| compound | space group | method | elastic constant C44 [GPa] | elastic constant C55 [GPa] | elastic constant C66 [GPa] |
|---|---|---|---|---|---|
| RuTi6Zn5 | Cmmm | r²SCAN | 104 | 101 | 31.7 |